DFT results

HSE run on O9PbSn2Sr3 [No. 164], 8 GPa finished: lattice parameter along the a axis = 5.720 Å, lattice parameter c = 7.017 Å, mass per unit volume = 7.111 g/cm³, mean NN distance = 2.175 Å, shortest bond length from O to its first coordination sphere = 1.998 Å, largest O–ligand distance in the first coordination shell = 2.071 Å
r²SCAN run on Ag2CdSe4Sn [No. 42] finished: atomic volume = 28.0 Å^3/atom
HSE06+D3 run on PS2 [No. 5] finished: atomic volume = 24.2 Å^3/atom
PET-OMat-S (machine-learned potential) run on BaLi4Sr2 [No. 71] finished: lowest q = 0 optical phonon frequency ν_opt (minus sign if imaginary) = 41.88 cm^-1
r²SCAN run on 21H-SiC [P3m1], -2% biaxial strain in the (0001) plane finished: strain energy per atom = 16.84 meV per atom, average of the two in-plane principal stresses (tension taken as positive) = -13.57 GPa
GGA-PBEsol run on scandium niobate [No. 65], -0.8% uniaxial strain parallel to [100] finished: CBM effective mass = 0.83 m₀
GGA-PBEsol run on Ag3AuHg2O8 [No. 2], -1% uniaxial strain parallel to [100] finished: harmonic mean of the directional hole effective masses = 2.551 m₀, strain energy per atom = 0.432 meV per atom, σ (uniaxial, tension positive) = -0.927 GPa
mBEEF run on Ti6SnBi2 [P-62m], on the lattice of Zr6SnBi2 finished: calculated energy gap = 0.00 eV
SevenNet-0 (machine-learned potential) run on BaFeLaO6Ru [No. 82] finished: atomic volume = 13.0 Å^3/atom
PBEsol+DMFT run on AgAl4Co3 [No. 229] finished: largest local d moment surviving at long times in the paramagnet = 0.314 Bohr magnetons, largest instantaneous d-shell magnetic moment = 1.352 Bohr magnetons, quasiparticle mass renormalisation = 1.634
GGA-PBEsol run on LiHg2GaTe4 [I-4] finished: atomic volume = 31.6 Å^3/atom
PET-OMat-S (machine-learned potential) run on In2Na2S3Te [No. 5], in the unit cell of Ag2In2S3Te finished: bulk modulus = 35 GPa
GGA-PBEsol run on MnSe [P63/mmc] (remark: doubtful) finished: mass per unit volume = 6.293 g/cm³, mean NN distance = 2.605 Å, lattice parameter c = 6.035 Å, mean bond length between the Se site and its 6 nearest neighbours = 2.605 Å [measured: a = 3.87, c = 6.3 Å (NiAs type, powder, 4.2 K, neutron diffraction); MnSe (cubic, Fm-3m): density = 5.59 g/cm³ (288 K)]
HSE run on LaO12Sb2Sn2Y [No. 157], (0001) in-plane biaxial strain of +2.25% finished: calculated minimum direct band gap = 3.369 eV
GGA-PBEsol run on NaNbS2 [P-6m2] finished: harmonic mean of the directional hole effective masses = 0.648 m₀
LDA run on Cd2NiC10N4O8H14Cl4 [No. 2] finished: calculated energy gap = 0.97 eV